DFT results

formula	symmetry	functional	result
NdBiBr	P4/nmm	r2SCAN+rVV10, from the Fermi surface	mean plasma frequency 4.01 eV
KNbO₂	P6₃/mmc	HSE	formation energy -2.2 eV per atom